Pt4Si in No. 129 by r2SCAN -> root-mean-square Fermi velocity 6.05 10⁵ m/s
CaPtSi in P213 by r2SCAN -> root-mean-square Fermi velocity 6.15 10⁵ m/s